When an atomically thin sheet of GeBi₂Te₄ (space group R3̄m, No. 166) (thickness 1 layer) is calculated with DFT-LDA, the conduction band minimum below the vacuum level is 4.30 eV.
When a (112̄0)-oriented surface of akimotoite (magnesium metasilicate) (space group R3̄, No. 148) (7.1 Å thick) is calculated with HSEsol, the conduction band minimum below the vacuum level is 2.50 eV.